First-principles data

Q: What does r²SCAN+rVV10 give for hematite (diiron trioxide)?
A: The calculated direct gap Eg^dir is 1.52 eV.
Experiment gives Fe2O3 (R-3c) a smallest direct gap of 2.58 eV (corundum, photoelectrochemical spectral response).

Q: What does B3LYP give for FeS2O6F2 in C2, monoclinic?
A: The heat of formation is -1.55 eV atom⁻¹.

Q: What does PBE give for LaNi2Zn in R-3m, rhombohedral?
A: The G is 34.6 GPa and the Young modulus is 93 GPa.

Q: What does r2SCAN give for CuNiO2 in C2, monoclinic?
A: The calculated band gap is 0.64 eV.
Experiment gives CuNiO2 (phase not stated) a band gap of 2.4 eV (sol-gel film on p-Si).

Task: estimate the HSE06 result for CsPbSb in P6_3mc, hexagonal.
Answer: calculated band gap 0.60 eV

Task: estimate the HSE06 result for KTl2LuF6 in Fm-3m, cubic.
Answer: heat of formation -2.95 eV atom⁻¹

Task: estimate the HSE06 result for dimolybdenum trioxide (Mo2O3) in R-3c, rhombohedral.
Answer: crystallographic density Dx 7.78 g/cm3

Q: What does r²SCANh give for LiLu2TaO6 in R3, rhombohedral?
A: The total magnetic moment per atom is 0.00 μB/atom.